Calculated properties

compound  symmetry  method  remark  calculated band-gap energy [eV]
Sc2PbN  P63/mmc  r²SCAN  -  0.00
GaSiO₃  P-31m  HSE06 with spin-orbit coupling  -  5.44
AuTb₃O₆  P-1  r²SCAN  4f levels left out  2.24
ordered GaSb₀.₅P₀.₅  P-4m2  HSE  -  0.83